Calculated properties

scalar-relativistic LDA predicts that an isolated neutral P–Y atom pair (lowest electronic state found, relative to the separate atoms) (remark: not checked against measurements) has an interaction energy (1.8 Å apart) of -0.127 eV, an interaction energy (2 Å apart) of -3.189 eV and an interaction energy (2.2 Å apart) of -4.253 eV. scalar-relativistic Hartree-Fock gives an isolated neutral Cr–Os atom pair (lowest electronic state found, relative to the separate atoms) (remark: not checked against measurements; lacks spin-orbit coupling, which matters here) an interaction energy (1.6 Å apart) of 9.940 eV, an interaction energy (1.8 Å apart) of 5.045 eV and an interaction energy (2 Å apart) of 2.686 eV.